Computed values

Compound; Symmetry; Functional; Longitudinal speed of sound in a polycrystal [km/s]; Transverse speed of sound in a polycrystal [km/s]; Elastic Debye temperature [K]; experiment
zinc blende manganese telluride; -; GGA-PBEsol; 3.123; 1.407; 151.6; "MnTe (P63/mmc): Debye temperature = 166 K (calorimetric, from heat capacity at 80 to 100 K); MnTe (hexagonal, P63/mmc): longitudinal speed of sound = 3.32 km/s (306 K, in 40 kOe magnetic field), transverse speed of sound = 1.73 km/s (321 K, in 40 kOe magnetic field)"
ordered AlP₀.₈As₀.₂; Cm, no. 8; GGA-PBEsol; 7.347; 4.094; 492.6; -